DFT results

## gaseous Zr(MeCp)2, name: bis(methylcyclopentadienyl)zirconium
binary-encounter-Bethe (BEB) theory on Hartree-Fock orbitals with an ωB97M-V threshold results
remark: not checked against measurements; Hartree-Fock's electronic state may differ from DFT's
total electron-impact ionization cross section at 50 eV: 31.6 Å²
total electron-impact ionization cross section at 70 eV: 32.9 Å²
total electron-impact ionization cross section at 100 eV: 31.7 Å²
total electron-impact ionization cross section at 200 eV: 24.7 Å²
total electron-impact ionization cross section at 500 eV: 14.4 Å²
total electron-impact ionization cross section at 1000 eV: 8.68 Å²

## lead zirconate titanate 50/50 (Pb2ZrTiO6) (space group R3m, no. 160), interstitial P (P_i), Δμ_i = 0 for all elements, relative to the elemental phases
r2SCAN with HSE06 band edges results
remark: a lower state may be missing; an unsure finite-size correction; not checked against measurements
formation energy with Fermi level in mid gap: 0.84 eV
most stable charge with Fermi level in mid gap: 5 e

## W in place of one Si atom 2.7 Å below the Si-terminated IrSi(011) surface, axes b < a < c
rev-vdW-DF2 results
remark: this method missed its lab check on pure metals; a whole plane shifted sideways, so it may depend on the slab's size; reference state: a whole plane shifted sideways, so it may depend on the slab's size
segregation energy (from the like site 4.5 Å deep, negative if this site is favored): -0.18 eV

## Si(001)-2×1 with adsorbed H on all spectator sites, band of the Ge-H stretch of GeH bonded to three Si (one mode per cell) at the reacting site after the step Cl* + H* → HCl(g) (with one atom from each of two neighbouring top atoms that aren't dimerised (SiH-Cl and GeH-H); each site atom also has an outer H), 2.4 nm² supercell
rev-vdW-DF2 results
remark: the product may have lower forms
harmonic wavenumber: 1984 cm-1

## adsorbed CHCHCCHO on Ru(10-15)
RPBE//rev-vdW-DF2 results
remark: the same calculation in rev-vdW-DF2 missed its lab check
formation energy (against CH4(g), H2O(g) and H2(g)): 5.14 eV

## disordered RuO2 layer on Ru(0001), with 3.8 OH per nm² (a model of ruthenium's native oxide), pyridine adsorbed, 1.57 nm² cell
transition-state theory on rev-vdW-DF2//r2SCAN+rVV10 results
remark: not checked against measurements; includes a rearrangement of the surface; its electronic state is in doubt; one patch of a glass that a learned potential made
Arrhenius activation energy of molecular desorption (250 °C): 1.23 eV
log10 of the rate constant of molecular desorption in s⁻¹ (150 °C): 2.6
log10 of the rate constant of molecular desorption in s⁻¹ (250 °C): 5.5
log10 of the rate constant of molecular desorption in s⁻¹ (350 °C): 7.4
log10 of the rate constant of molecular desorption in s⁻¹ (450 °C): 8.7

## gaseous ICN⁺, doublet, cation of: cyanogen iodide
ωB97X-D3(BJ) results
Hirshfeld charge on the I atom: 0.89 e
Hirshfeld charge on the C atom: 0.09 e
Hirshfeld charge on the N atom: 0.02 e
Hirshfeld spin population on the I atom: 0.71
Hirshfeld spin population on the C atom: -0.01
Hirshfeld spin population on the N atom: 0.30

## gaseous GaMe2, name: dimethylgallium
ωB97M-V//ωB97X-D3(BJ) results
change in the cation's energy on relaxing from the neutral's geometry: -1.16 eV
change in the anion's energy on relaxing from the neutral's geometry: -0.36 eV

## fragmentation of an isolated InH(OH2) molecule into InH⁻ and H2O upon electron attachment
CCSD(T)//ωB97X-D3(BJ) results
remark: not checked against measurements
thermochemical threshold energy at 0 K: -0.05 eV

## gas-phase reaction Cr(dmp)3 → Cr(dmp)2 + dmp, dmp: 3-dimethylaminopropyl
r2SCAN-D4//PBE0-D3(BJ) results
remark: not checked against measurements
bond dissociation enthalpy at 298 K: 166.1 kJ/mol

## product complex of the gas-phase reaction Si(OCH3)3(CH2CH2CH3) + Si(OH)(NH2)3 → Si(NH2)3(OSi(OCH3)2(CH2CH2CH3)) + CH3OH, singlet; second reactant: a molecular model of a silanol on nitride; surface modeled: silicon nitride
PW6B95-D3(BJ)//ωB97X-D3(BJ) results
remark: not checked against measurements
enthalpy at 298 K relative to the separated reactants: -58.8 kJ/mol

## aqueous reaction Si(NHSiH3)2(OH)-NHSiH3 + HF2⁻ (Si–N scission, SiN_x cluster model), 3 additional explicit water molecules, 1 M etchant, associative mechanism
ωB97M-V/SMD//B3LYP-D4 results
remark: this method missed its lab check; ωB97M-V's Si-N barriers are far below those from measured etch rates
Gibbs energy barrier at 25 °C (largest rise from the reactants or any minimum reached first): 53.8 kJ/mol
log10 of the Eyring rate per bond in s⁻¹ (25 °C, 1 mol/L of etchant): 3.4
log10 of the second-order Eyring rate constant per bond in L mol⁻¹ s⁻¹ (25 °C, dilute limit): 3.4

## Si adatom layer on CoSi2(110) terminated by both Co and Si atoms, 1.21 nm² surface supercell
rev-vdW-DF2 results
remark: not checked against measurements
mean formation energy per adsorbate (0.8 per nm², against SiH4(g) and H2(g)): -0.22 eV
mean formation energy per adsorbate (12.4 per nm², against SiH4(g) and H2(g)): -0.36 eV
mean formation energy per adsorbate (14.8 per nm², against SiH4(g) and H2(g)): -0.35 eV

## bare TiN (100) substrate, Ru atom (bonded to 7 C) of intact adsorbed tricarbonyl(2,3-dimethylbutadiene)ruthenium, at a coverage of 0.86/nm²
PBEsol ΔSCF on r2SCAN+rVV10 geometries results
remark: its lab check passed, but had no case like this; its calibration, in a metal, may not carry over; less sure for a transition metal in a compound
core-level Ru 3d5/2 binding energy (from the Fermi level, calibrated to one measured line): 281.17 eV

## amorphous W36Si14N50 with one added Si atom, relaxed from the largest voids, site-averaged
r2SCAN results
remark: this method missed its lab check; a learned potential made the glass; a lower path may be missing; other atoms move most in some hops; some hops don't start from their lowest state; single hops understate the barrier to diffusion
barrier of the easiest single hop: 1.31 eV
solution energy at the easiest hop's saddle (against bulk Si): 1.34 eV

## bcc Mo(110) / 9 atomic planes of O-terminated monoclinic MoO2(010) / bcc Mo(110) junction, layers named in order from the bottom, domain matching 12:3:12 in surface cells, strain within 2.8%, close-packed rows offset in azimuth by 12° then 12° relative to the preceding layer
PBEsol + Landauer transport results
remark: the same calculation in r2SCAN missed its lab check on sharp joins of pure metals; an idealized interface; a layer is distorted or partly rebuilt; its magnetic state is unsure; a lower structure may exist
specific resistance of one spin channel alone (spin up): 7.27 fΩ m²
specific resistance of one spin channel alone (spin down): 7.27 fΩ m²

## the Σ27 (552)[1-10] symmetric tilt grain boundary in bcc W
RPBE results
remark: the same calculation in r2SCAN missed its lab check
grain boundary energy: 2.540 J/m²

## titanium–tellurium neutral-atom pair in isolation, lowest unrestricted SCF solution located
scalar-relativistic r2SCAN results
net number of unpaired spins (0.25 Å apart): 2
net number of unpaired spins (0.3 Å apart): 2
net number of unpaired spins (0.35 Å apart): 0.00
net number of unpaired spins (0.45 Å apart): 2
net number of unpaired spins (0.5 Å apart): 0.00
net number of unpaired spins (0.6 Å apart): 0.00

## dissociation of an isolated AlF2 molecule into AlF and F⁻ upon capture of a free electron
B2GP-PLYP-D3(BJ)//ωB97X-D3(BJ) results
remark: not checked against measurements
thermochemical threshold energy at 0 K: 1.20 eV

## amorphous InGaZnO4, In atom (bonded to 5 O; 3.17 Å from the defect) at an O vacancy holding one H (charge -1; as H on metal; the missing O was bonded to 2 Ga and 1 Zn; nearest metals Ga at 1.9 Å, Zn at 2.1 Å, Ga at 2.7 Å, Ga at 3.1 Å and Zn at 3.4 Å)
LAK on r2SCAN geometries results
remark: such values missed their lab check, which had only other elements; a learned potential made the glass; it may ionize in a larger cell; metals trap two of the electrons, and in HSE06 such forms are almost never as stable as charge +1
quadrupole coupling C_Q of ¹¹⁵In: 141 MHz

## InAl7N8 (space group Cm), Sb on Al's site, an ordered alloy, on the 2a site with 4 N neighbours at a mean 1.91 Å
DD-RSH-CAM results
highest stable charge: 2 e

## the first intermediate in the aqueous cleavage of the Ge-Ge bond of Ge(GeH3)(OH)2-GeH3 (a cluster model of germanium) by HF with acetic acid, 3 further explicit waters, etchant at 1 mol/L, its parts already together, associative path; at this point: adduct
B3LYP-D4/C-PCM results
Ge-Ge distance (bond to the leaving group): 2.443 Å
Ge-F distance (new bond): 1.946 Å
angle between the new bond and the bond to the leaving group: 93 degrees

## α-titanium, Ti-vacancy-assisted migration of Ti-site Ga, path: the lowest for long-range travel within one plane
RPBE results
remark: a rival form or path lies close; the same calculation in PBEsol missed its lab check
lowest principal value of the saddle's elastic dipole less the ground state's orientation average (positive if it expands the crystal): -2.3 eV
middle principal value of the saddle's elastic dipole less the ground state's orientation average (positive if it expands the crystal): -1.3 eV
highest principal value of the saddle's elastic dipole less the ground state's orientation average (positive if it expands the crystal): 8.5 eV

## post-reaction complex for the gas-phase ligand metathesis TaF5 + AlH3 → TaHF4 + AlH2F, singlet state
ωB97X-D3(BJ) results
Al-F distance (bond that the reaction forms): 1.82 Å
Al-F Mayer bond order (bond that the reaction forms): 0.59

## a-InGaZnO (In:Ga:Zn = 3:1:2), O atom (bonded to 2 In and 1 Zn at 1.86 to 2.12 Å), pristine, quenched model 3
r2SCAN with semicore states results
remark: such values missed their lab check; a learned potential made the glass
quadrupole coupling C_Q of ¹⁷O: 4.03 MHz

## CF2 on an a-SiO2 surface with an OH density of 4.1 nm⁻², undissociated, 0.69 molecules/nm²
HSE06-D3//r2SCAN+rVV10 results
remark: the same calculation in r2SCAN+rVV10 missed its lab check; one small patch, and a learned potential made the glass; the surface is metastable, as it has a lower form; at best metastable, as a reacted form is lower in r2SCAN+rVV10
adsorption energy (negative if bound): -0.52 eV

## free-standing (011) slab of monoclinic (P21/c) Hf0.5Zr0.5O2 with 8 cation layers, alternating planes of hafnium and zirconium, subjected to a biaxial strain of -3%, pristine surfaces
r2SCAN+rVV10 results
remark: not checked against measurements
mean bond length of O bound to 2 cations (at the face with the lower vacuum level): 1.99 Å
mean Bader charge of O bound to 2 cations (at the face with the lower vacuum level): -1.24 e
mean bond length of O bound to 3 cations (at the face with the lower vacuum level): 2.11 Å
mean Bader charge of O bound to 3 cations (at the face with the lower vacuum level): -1.32 e

## the aqueous cleavage of the Si-N bond of Si(CH3)3-NHSiH3 (a cluster model of SiCN) by OH⁻, 3 further explicit waters, etchant at 1 mol/L, associative path
ωB97M-V/SMD//B3LYP-D4 results
remark: this method missed its lab check
Gibbs energy of the reactant complex relative to the separated reactants (25 °C): 27.6 kJ/mol
Gibbs energy of the first transition state relative to the separated reactants (Si-O forms, 25 °C): 81.4 kJ/mol
Gibbs energy of the intermediate relative to the separated reactants (adduct, 25 °C): 76.7 kJ/mol
Gibbs energy of the second transition state relative to the separated reactants (Si-N breaks and H transfer, 25 °C): 92.5 kJ/mol
Gibbs energy of the product complex relative to the separated reactants (25 °C): -11.3 kJ/mol

## the reaction SiCl3OCH(CH3)2* → SiCl2OCH(CH3)2* + Cl* on Si-terminated C54-TiSi2(111)
optB88-vdW//rev-vdW-DF2 results
remark: not checked against measurements
reaction energy (each species adsorbed separately): -0.66 eV

## the reaction RhCp(CO)2* → Rh(CO)2* + (Cp)* on Rh(111) precovered with 1.3 (Cp) per nm², 1.57 nm² cell
harmonic transition-state theory on r2SCAN+rVV10//rev-vdW-DF2 results
remark: the same calculation in rev-vdW-DF2 missed its lab check on clean surfaces' barriers; it may split as it lands; DFT didn't follow the whole path; the slab's lower magnetic state isn't used; may be too fast, as any rise to the separated fragments isn't counted
log10 of the forward rate constant in s⁻¹ (200 °C): 7.5
log10 of the forward rate constant in s⁻¹ (300 °C): 8.4
log10 of the forward rate constant in s⁻¹ (400 °C): 9.0

## the reaction CCHCHCO* → CHCHC* + CO* on Ni(111)
harmonic transition-state theory on RPBE//rev-vdW-DF2 results
log10 of the forward rate constant in s⁻¹ (200 °C): 7.8
log10 of the forward rate constant in s⁻¹ (300 °C): 8.7
log10 of the forward rate constant in s⁻¹ (400 °C): 9.4
log10 of the backward rate constant in s⁻¹ (300 °C, per site at unit coverages): 2.5

## [ReO3(OH)(H2O)] species in an aqueous medium, trigonal bipyramidal, S = 0
ωB97M-V/SMD//B3LYP-D4 with 12 explicit outer waters results
remark: a species may have a lower form
mean total intrinsic atomic orbital charge on the outer waters: 0.18 e